SevenNet-0 (machine-learned potential) run on Ti2V (P-6m2, no. 187) finished: shear modulus (VRH average) = 18.60 GPa, E_VRH = 52.91 GPa, C11 = 151.7 GPa, C12 = 101.7 GPa, C13 = 92.95 GPa, C33 = 145.9 GPa